Computed values

Crystal  System  Theory  Remark  Result
wurtzite AlN with Sb on 25% of the cation sites  stress-free, one quasi-random Al36Sb12N48 cell, single domain  DFT (LDA)  not checked against measurements  stress-form piezoelectric constant (e33) 0.23 C m⁻²; stress-form piezoelectric constant (e31) 0.21 C m⁻²; stress-form piezoelectric constant (e15) -0.23 C m⁻²; effective e31 of a clamped film 0.13 C m⁻²
Zr-doped polar orthorhombic HfO2 (Pca2₁) with Zr on 50% of cation sites  fully relaxed, one Hf16Zr16O64 special quasirandom structure (SQS), single-domain, x_1 along the long axis and x_3 along P, with P referenced to fluorite  r²SCAN+rVV10  not checked against measurements  stress-form piezoelectric constant (e33) -1.52 C m⁻²; stress-form piezoelectric constant (e31) -1.60 C m⁻²; stress-form piezoelectric constant (e32) -1.65 C m⁻²; stress-form piezoelectric constant (e15) -0.24 C m⁻²; stress-form piezoelectric constant (e24) 0.68 C m⁻²